Relaxed structures from a DFT study of interstitial Zr at the 90° Shockley partial in Si (Fd-3m)

They can include metastable forms and reference structures, such as a clean host or a free molecule. Learned potentials proposed many of the starting structures, and made any amorphous part.

The defect in the dipole's cell (Si576Zr, charge +2), relaxed in r2SCAN:
577
Lattice="18.8433 -18.9121 -0.0004 21.0148 18.9121 -0.0003 0 0 15.3992" pbc="T T T"
Si 16.457 -12.985 0.04
Si 23.089 -12.988 0.046
Si 18.68 -12.204 0.038
Si 25.261 -12.153 0.043
Si 11.928 -9.848 0.025
Si 18.638 -9.843 0
Si 25.228 -9.819 -0.001
Si 7.479 -6.654 0.046
Si 9.708 -5.789 0.043
Si 31.775 -2.874 0.004
Si 30.71 5.807 0.002
Si 32.938 6.659 0.025
Si 26.252 9.06 0.002
Si 28.491 9.858 0.026
Si 15.167 12.183 0.02
Si 21.763 12.207 0.028
Si 17.353 12.982 0.019
Si 23.977 12.996 0.041
Si 21.019 -16.152 0.093
Si 16.62 -15.343 0.088
Si 9.701 -3.372 0.066
Si 5.079 -2.748 0.1
Si 38.075 -0.426 0.131
Si 35.407 2.787 0.072
Si 8.651 2.9 0.13
Si 4.351 3.572 0.099
Si 17.269 15.33 0.054
Si 23.885 15.355 0.079
Si 19.452 16.127 0.071
Si 2.501 0.405 0.176
Si 35.84 0.38 0.165
Si 4.755 -0.392 0.252
Zr 33.182 1.057 0.406
Si 9.098 0.622 0.53
Si 11.365 0.631 1.428
Si 28.949 -0.476 1.723
Si 15.742 -0.396 1.701
Si 13.151 -3.474 1.827
Si 19.887 -3.549 1.846
Si 15.45 -2.742 1.828
Si 22.12 -2.741 1.848
Si 22.358 -0.387 1.806
Si 18.001 0.395 1.772
Si 24.597 0.415 1.788
Si 18.279 2.745 1.827
Si 11.778 2.914 1.788
Si 13.992 3.598 1.81
Si 20.513 3.55 1.845
Si 14.053 5.937 1.849
Si 15.274 -9.868 1.925
Si 21.952 -9.837 1.925
Si 28.525 -9.788 1.876
Si 17.512 -9.076 1.919
Si 24.15 -9.026 1.919
Si 30.743 -6.781 1.877
Si 17.548 -6.706 1.881
Si 24.17 -6.679 1.887
Si 13.086 -5.857 1.879
Si 19.782 -5.911 1.88
Si 26.379 -5.899 1.871
Si 32.904 -5.919 1.93
Si 26.455 -3.551 1.853
Si 28.681 -2.839 1.859
Si 24.94 2.755 1.856
Si 27.239 3.5 1.869
Si 20.626 5.909 1.875
Si 27.318 5.873 1.898
Si 29.583 6.617 1.94
Si 16.258 6.707 1.868
Si 22.858 6.702 1.888
Si 9.691 6.806 1.867
Si 29.609 9.029 1.945
Si 16.281 9.052 1.901
Si 22.898 9.064 1.918
Si 11.911 9.814 1.875
Si 25.129 9.849 1.931
Si 18.479 9.85 1.913
Si 18.448 12.204 1.947
Si 17.717 -16.15 2.027
Si 19.912 -15.344 2.011
Si 13.038 -13.071 1.955
Si 19.794 -12.99 1.969
Si 15.29 -12.255 1.96
Si 21.993 -12.192 1.965
Si 10.811 -9.029 1.951
Si 10.829 -6.622 1.956
Si 6.323 -5.887 1.975
Si 32.85 -3.558 1.971
Si 6.255 -3.514 2.013
Si 35.027 -2.775 1.978
Si 8.475 -2.648 2.026
Si 31.683 2.684 2.035
Si 5.448 2.771 2.034
Si 34.105 3.426 2.033
Si 7.575 3.666 2.042
Si 7.513 5.998 1.973
Si 25.112 12.218 1.962
Si 20.648 12.992 1.958
Si 20.554 15.347 2.003
Si 22.749 16.146 2.01
Si 34.631 -0.454 2.09
Si 1.436 -0.407 2.091
Si 31.234 0.235 2.138
Si 39.041 0.406 2.091
Si 5.821 0.424 2.2
Si 8.098 -0.31 2.388
Si 12.378 -0.304 3.423
Si 27.849 0.338 3.642
Si 14.67 0.406 3.602
Si 12.03 -2.646 3.743
Si 19.062 -0.401 3.714
Si 25.614 -0.402 3.712
Si 21.307 0.411 3.738
Si 14.996 2.751 3.728
Si 10.777 3.762 3.739
Si 18.634 -9.848 3.848
Si 25.226 -9.822 3.847
Si 14.164 -9.058 3.846
Si 20.849 -9.053 3.843
Si 27.422 -9.047 3.803
Si 14.196 -6.673 3.807
Si 20.875 -6.696 3.809
Si 27.42 -6.728 3.794
Si 29.64 -6.058 3.79
Si 16.449 -5.907 3.801
Si 23.088 -5.894 3.807
Si 29.645 -3.753 3.784
Si 16.548 -3.543 3.76
Si 23.18 -3.541 3.776
Si 18.807 -2.754 3.768
Si 25.397 -2.753 3.77
Si 28.294 2.669 3.819
Si 21.592 2.761 3.772
Si 17.217 3.54 3.755
Si 23.85 3.556 3.786
Si 17.322 5.897 3.789
Si 23.96 5.916 3.813
Si 10.782 6.068 3.78
Si 13.001 6.742 3.779
Si 19.537 6.698 3.804
Si 26.213 6.686 3.829
Si 13.003 9.063 3.8
Si 19.573 9.056 3.834
Si 21.788 9.847 3.847
Si 15.193 9.855 3.819
Si 15.159 12.197 3.848
Si 21.021 -16.153 3.944
Si 16.548 -15.354 3.923
Si 16.45 -12.998 3.889
Si 23.088 -12.989 3.895
Si 18.668 -12.207 3.884
Si 25.26 -12.155 3.891
Si 11.926 -9.859 3.87
Si 7.48 -6.657 3.893
Si 9.709 -5.789 3.892
Si 9.703 -3.372 3.914
Si 31.766 -2.863 3.942
Si 5.08 -2.749 3.948
Si 35.35 2.726 3.949
Si 4.352 3.571 3.947
Si 30.687 5.821 3.898
Si 32.932 6.644 3.892
Si 26.252 9.063 3.855
Si 28.493 9.854 3.874
Si 21.763 12.206 3.88
Si 17.343 12.998 3.872
Si 23.977 12.995 3.891
Si 17.254 15.349 3.917
Si 23.886 15.354 3.929
Si 19.431 16.151 3.925
Si 37.94 -0.41 3.996
Si 2.502 0.404 4.022
Si 35.664 0.378 4.018
Si 8.652 2.9 3.979
Si 30.616 3.41 3.995
Si 4.756 -0.393 4.097
Si 31.183 -0.62 4.373
Si 9.1 0.622 4.379
Si 11.365 0.631 5.277
Si 28.989 -0.646 5.403
Si 15.74 -0.396 5.556
Si 17.999 0.396 5.633
Si 11.777 2.914 5.638
Si 28.521 -9.792 5.726
Si 30.737 -6.785 5.723
Si 17.558 -6.692 5.732
Si 24.153 -6.702 5.735
Si 13.087 -5.856 5.728
Si 19.79 -5.902 5.731
Si 26.357 -5.938 5.718
Si 26.403 -3.606 5.697
Si 13.151 -3.474 5.677
Si 19.893 -3.543 5.699
Si 28.612 -2.931 5.684
Si 15.45 -2.742 5.679
Si 22.127 -2.738 5.702
Si 22.371 -0.386 5.667
Si 24.614 0.416 5.659
Si 18.279 2.745 5.68
Si 24.933 2.759 5.717
Si 27.222 3.509 5.748
Si 13.991 3.599 5.66
Si 20.513 3.551 5.701
Si 14.053 5.938 5.7
Si 20.626 5.909 5.728
Si 16.256 6.711 5.713
Si 22.858 6.702 5.743
Si 9.689 6.803 5.717
Si 16.279 9.057 5.74
Si 11.905 9.811 5.723
Si 13.094 -13.013 5.818
Si 19.788 -12.995 5.814
Si 15.32 -12.207 5.807
Si 21.985 -12.2 5.812
Si 15.296 -9.837 5.775
Si 21.944 -9.847 5.773
Si 17.527 -9.055 5.768
Si 10.814 -9.03 5.8
Si 24.139 -9.043 5.768
Si 10.831 -6.623 5.804
Si 32.914 -5.976 5.789
Si 6.325 -5.888 5.823
Si 32.864 -3.643 5.84
Si 34.997 -2.767 5.849
Si 27.316 5.882 5.759
Si 7.511 5.997 5.822
Si 29.574 6.646 5.817
Si 29.605 9.045 5.806
Si 22.899 9.063 5.77
Si 25.129 9.848 5.784
Si 18.478 9.852 5.759
Si 18.447 12.205 5.791
Si 25.113 12.218 5.812
Si 20.645 12.998 5.804
Si 20.551 15.352 5.842
Si 17.698 -16.148 5.852
Si 19.896 -15.349 5.853
Si 6.257 -3.515 5.86
Si 8.476 -2.649 5.874
Si 1.427 -0.403 5.928
Si 39.034 0.408 5.902
Si 31.956 2.67 5.867
Si 5.448 2.77 5.882
Si 34.177 3.531 5.852
Si 7.574 3.665 5.891
Si 22.746 16.15 5.855
Si 34.61 -0.426 5.976
Si 5.822 0.424 6.045
Si 32.329 0.334 6.138
Si 8.099 -0.31 6.236
Si 12.374 -0.303 7.274
Si 28.045 0.307 7.407
Si 25.748 -0.398 7.527
Si 14.665 0.407 7.454
Si 27.422 -6.728 7.645
Si 29.643 -6.055 7.641
Si 29.646 -3.752 7.62
Si 16.552 -3.538 7.612
Si 23.197 -3.53 7.629
Si 18.812 -2.75 7.621
Si 25.419 -2.741 7.617
Si 12.029 -2.646 7.593
Si 19.074 -0.399 7.57
Si 21.327 0.409 7.6
Si 28.386 2.657 7.63
Si 14.994 2.751 7.578
Si 21.594 2.76 7.629
Si 17.214 3.543 7.604
Si 23.851 3.553 7.648
Si 10.775 3.762 7.589
Si 17.319 5.901 7.636
Si 10.78 6.067 7.63
Si 12.998 6.744 7.629
Si 16.465 -12.984 7.734
Si 23.087 -12.989 7.743
Si 18.679 -12.197 7.733
Si 25.259 -12.155 7.741
Si 11.933 -9.844 7.724
Si 18.642 -9.838 7.698
Si 25.226 -9.822 7.697
Si 14.172 -9.045 7.695
Si 20.857 -9.046 7.694
Si 27.422 -9.047 7.655
Si 14.201 -6.665 7.659
Si 20.884 -6.688 7.66
Si 7.479 -6.65 7.746
Si 16.454 -5.901 7.652
Si 23.098 -5.886 7.657
Si 9.71 -5.789 7.742
Si 30.716 5.809 7.736
Si 23.96 5.914 7.668
Si 19.534 6.7 7.653
Si 26.212 6.684 7.688
Si 32.949 6.671 7.736
Si 13.001 9.065 7.65
Si 19.572 9.057 7.681
Si 26.252 9.063 7.71
Si 15.2 9.833 7.673
Si 21.786 9.85 7.696
Si 28.49 9.866 7.73
Si 15.175 12.165 7.703
Si 21.762 12.208 7.725
Si 17.35 12.994 7.72
Si 23.976 12.998 7.738
Si 21.016 -16.151 7.785
Si 16.567 -15.342 7.768
Si 9.703 -3.372 7.764
Si 31.78 -2.887 7.772
Si 5.08 -2.749 7.795
Si 37.98 -0.398 7.827
Si 35.374 2.76 7.775
Si 8.649 2.9 7.83
Si 30.716 3.396 7.752
Si 4.348 3.571 7.794
Si 17.264 15.345 7.758
Si 23.886 15.356 7.774
Si 19.438 16.156 7.769
Si 4.757 -0.392 7.941
Si 2.504 0.406 7.856
Si 35.733 0.407 7.85
Si 31.348 -0.605 8.135
Si 9.096 0.622 8.229
Si 11.361 0.631 9.128
Si 29.134 -0.603 9.256
Si 15.739 -0.394 9.405
Si 26.444 -3.572 9.545
Si 13.151 -3.472 9.527
Si 19.903 -3.537 9.549
Si 28.666 -2.887 9.529
Si 15.45 -2.74 9.53
Si 22.437 -0.386 9.51
Si 17.997 0.398 9.48
Si 24.715 0.4 9.492
Si 18.275 2.748 9.529
Si 11.776 2.913 9.489
Si 13.989 3.6 9.511
Si 14.051 5.939 9.55
Si 15.302 -9.829 9.623
Si 21.953 -9.838 9.623
Si 28.52 -9.792 9.577
Si 17.534 -9.048 9.618
Si 24.149 -9.03 9.618
Si 30.737 -6.779 9.577
Si 17.564 -6.686 9.582
Si 24.169 -6.686 9.585
Si 32.926 -5.996 9.632
Si 13.088 -5.853 9.579
Si 19.797 -5.896 9.581
Si 26.376 -5.912 9.567
Si 22.141 -2.733 9.552
Si 24.972 2.748 9.557
Si 27.274 3.474 9.567
Si 20.509 3.553 9.551
Si 20.623 5.911 9.577
Si 27.336 5.859 9.601
Si 29.588 6.643 9.644
Si 16.257 6.704 9.566
Si 22.854 6.704 9.592
Si 9.687 6.803 9.568
Si 16.283 9.047 9.596
Si 22.896 9.066 9.619
Si 11.903 9.815 9.576
Si 18.48 9.849 9.609
Si 25.126 9.853 9.633
Si 18.452 12.201 9.638
Si 17.715 -16.139 9.694
Si 19.909 -15.342 9.703
Si 13.107 -13.002 9.659
Si 19.797 -12.987 9.663
Si 15.331 -12.198 9.652
Si 21.994 -12.192 9.662
Si 10.816 -9.022 9.65
Si 10.831 -6.618 9.656
Si 6.322 -5.883 9.675
Si 32.881 -3.67 9.663
Si 6.255 -3.512 9.711
Si 35.01 -2.769 9.685
Si 8.474 -2.648 9.724
Si 39.068 0.418 9.733
Si 31.981 2.673 9.681
Si 5.442 2.77 9.731
Si 34.196 3.543 9.683
Si 7.57 3.665 9.742
Si 7.509 5.996 9.672
Si 29.61 9.045 9.652
Si 25.111 12.222 9.661
Si 20.649 12.996 9.653
Si 20.557 15.351 9.684
Si 22.751 16.15 9.703
Si 1.448 -0.402 9.772
Si 34.707 -0.415 9.798
Si 32.464 0.345 9.904
Si 5.817 0.424 9.894
Si 8.095 -0.31 10.086
Si 12.372 -0.303 11.124
Si 28.18 0.279 11.346
Si 14.663 0.407 11.302
Si 12.027 -2.646 11.443
Si 19.083 -0.398 11.407
Si 25.822 -0.391 11.404
Si 21.341 0.408 11.425
Si 14.993 2.751 11.428
Si 10.774 3.762 11.439
Si 18.648 -9.833 11.547
Si 25.229 -9.816 11.548
Si 14.176 -9.043 11.544
Si 20.862 -9.041 11.544
Si 27.426 -9.038 11.506
Si 14.202 -6.663 11.509
Si 20.891 -6.683 11.51
Si 27.427 -6.716 11.497
Si 29.645 -6.034 11.496
Si 16.456 -5.899 11.501
Si 23.107 -5.879 11.507
Si 29.657 -3.725 11.483
Si 16.553 -3.537 11.461
Si 23.215 -3.523 11.478
Si 18.814 -2.748 11.467
Si 25.44 -2.727 11.467
Si 28.402 2.647 11.49
Si 21.601 2.76 11.468
Si 30.716 3.414 11.549
Si 17.213 3.543 11.456
Si 23.861 3.549 11.477
Si 17.319 5.9 11.491
Si 23.963 5.912 11.509
Si 10.78 6.067 11.48
Si 12.998 6.745 11.48
Si 19.534 6.699 11.503
Si 26.216 6.681 11.519
Si 13.001 9.067 11.501
Si 19.572 9.056 11.532
Si 15.202 9.83 11.526
Si 21.786 9.849 11.546
Si 21.017 -16.149 11.638
Si 16.586 -15.33 11.613
Si 16.475 -12.975 11.58
Si 23.089 -12.986 11.595
Si 18.688 -12.191 11.583
Si 25.261 -12.151 11.592
Si 11.937 -9.84 11.574
Si 7.478 -6.651 11.595
Si 9.709 -5.787 11.592
Si 9.701 -3.371 11.615
Si 31.815 -2.913 11.591
Si 5.08 -2.747 11.648
Si 35.398 2.772 11.604
Si 4.35 3.573 11.648
Si 30.724 5.824 11.571
Si 32.958 6.674 11.576
Si 26.253 9.061 11.551
Si 28.49 9.863 11.574
Si 15.179 12.161 11.554
Si 21.763 12.208 11.575
Si 17.355 12.988 11.567
Si 23.976 12.998 11.59
Si 17.273 15.339 11.593
Si 23.886 15.357 11.624
Si 19.448 16.15 11.612
Si 31.352 -0.627 11.741
Si 38.036 -0.4 11.662
Si 2.505 0.407 11.71
Si 35.817 0.434 11.664
Si 8.649 2.9 11.679
Si 4.758 -0.391 11.796
Si 9.094 0.622 12.08
Si 11.36 0.631 12.978
Si 15.741 -0.395 13.25
Si 29.198 -0.583 13.339
Si 22.418 -0.386 13.347
Si 18 0.396 13.319
Si 24.684 0.404 13.319
Si 11.775 2.913 13.338
Si 28.522 -9.788 13.427
Si 30.736 -6.77 13.429
Si 17.563 -6.688 13.431
Si 24.172 -6.68 13.437
Si 13.087 -5.855 13.429
Si 19.796 -5.898 13.429
Si 26.379 -5.901 13.421
Si 26.448 -3.557 13.402
Si 13.15 -3.474 13.377
Si 19.903 -3.539 13.396
Si 28.675 -2.875 13.411
Si 15.449 -2.742 13.378
Si 22.141 -2.734 13.397
Si 32.585 0.334 13.377
Si 18.28 2.746 13.376
Si 24.957 2.751 13.399
Si 27.25 3.493 13.396
Si 13.989 3.599 13.36
Si 20.515 3.551 13.394
Si 14.052 5.938 13.399
Si 20.626 5.91 13.424
Si 27.325 5.87 13.44
Si 16.256 6.708 13.42
Si 22.858 6.702 13.436
Si 9.69 6.806 13.417
Si 11.905 9.822 13.426
Si 17.714 -16.144 13.542
Si 13.105 -12.99 13.512
Si 19.795 -12.987 13.515
Si 15.336 -12.202 13.501
Si 21.993 -12.191 13.515
Si 15.301 -9.831 13.474
Si 21.953 -9.836 13.474
Si 17.533 -9.051 13.468
Si 10.814 -9.026 13.499
Si 24.15 -9.026 13.469
Si 10.83 -6.62 13.506
Si 32.93 -5.992 13.483
Si 6.323 -5.885 13.525
Si 32.882 -3.664 13.511
Si 35.026 -2.791 13.529
Si 31.992 2.695 13.458
Si 34.214 3.546 13.517
Si 7.511 5.999 13.523
Si 29.58 6.638 13.48
Si 29.607 9.043 13.499
Si 16.28 9.054 13.453
Si 22.898 9.064 13.467
Si 18.48 9.847 13.46
Si 25.128 9.849 13.48
Si 18.452 12.198 13.489
Si 25.112 12.219 13.51
Si 20.65 12.992 13.504
Si 20.56 15.347 13.531
Si 19.911 -15.342 13.56
Si 6.254 -3.513 13.562
Si 8.473 -2.648 13.576
Si 1.457 -0.404 13.634
Si 34.818 -0.43 13.592
Si 39.075 0.416 13.589
Si 5.446 2.771 13.583
Si 7.573 3.666 13.592
Si 22.753 16.148 13.556
Si 5.816 0.424 13.749
Si 8.094 -0.31 13.939
Si 12.376 -0.304 14.972
Si 31.144 -0.619 15.13
Si 14.668 0.406 15.15
Si 27.95 0.323 15.165
Si 27.42 -6.722 15.348
Si 29.644 -3.746 15.346
Si 16.549 -3.541 15.309
Si 23.197 -3.532 15.33
Si 18.809 -2.752 15.314
Si 25.418 -2.737 15.324
Si 12.028 -2.646 15.293
Si 19.072 -0.4 15.252
Si 25.68 -0.391 15.272
Si 21.323 0.409 15.266
Si 28.327 2.659 15.327
Si 14.995 2.75 15.276
Si 21.597 2.759 15.317
Si 17.216 3.541 15.303
Si 23.856 3.551 15.326
Si 10.776 3.763 15.289
Si 17.321 5.898 15.339
Si 10.781 6.068 15.329
Si 13 6.744 15.328
Si 13.003 9.065 15.348
Si 14.168 -9.054 15.395
Si 20.854 -9.049 15.395
Si 27.423 -9.042 15.356
Si 14.198 -6.67 15.359
Si 20.882 -6.691 15.36
Si 29.639 -6.051 15.357
Si 16.451 -5.906 15.351
Si 23.096 -5.886 15.358
Si 30.665 3.369 15.377
Si 23.962 5.913 15.359
Si 19.536 6.699 15.353
Si 26.215 6.681 15.37
Si 19.572 9.057 15.384
Si 15.197 9.845 15.383
Si 21.787 9.848 15.396
